DFT results

When a surface O atom (bonded to Si, and to Al of the adsorbate; 0.2 Å below the adsorbate-free surface's top heavy atom) beside reacted AlMe2(OiPr) (split into C4H10AlO (on O) and CH3 (on Si)) on amorphous SiO2 with 4.1 OH per nm² (coverage 0.69 per nm²) is calculated with r²SCAN on r²SCAN+rVV10 geometries (remark: one small patch, and a learned potential made the glass; the surface is metastable, as it has a lower form; other products may be lower), the net Bader charge of the oxygen atom in the ground state is -1.63 e and the Bader charge of O with the core hole (hole charge included) is -0.89 e.

When a surface O atom (bonded to 3 Hf, and to Mo of the adsorbate; 1.3 Å below the adsorbate-free surface's top heavy atom) beside the adsorbed product of the step O-H* + Mo(NtBu)2(NMe2)2 → O-Mo(NtBu)2(NMe2)* + HNMe2 on hydroxylated monoclinic HfO2(-111) surface (2.3 terminal OH/nm², 2.3 bridging OH/nm²) (coverage 0.76 × 10¹⁴ cm⁻²) is calculated with r²SCAN on r²SCAN+rVV10 geometries (remark: the product may have lower forms), the net Bader charge of the oxygen atom in the ground state is -1.34 e and the Bader charge of O with the core hole (hole charge included) is -0.83 e.